First-principles data

## bcc tantalum, +2% isotropic strain within the (001) plane
DFT (PBEsol) results
ρ(300 K): 13.9 μΩ·cm
lab value: unstrained Ta (bcc, Im-3m): resistivity = 13 μΩ cm (298 K)

## lanthanum monoselenide [#225], cell parameters taken from LaSb
DFT (PBEsol) results
remark: doubtful
ρ(300 K): 50.8 μΩ·cm
lab value: unstrained LaSe (NaCl type, Fm-3m): resistivity = 50 μΩ cm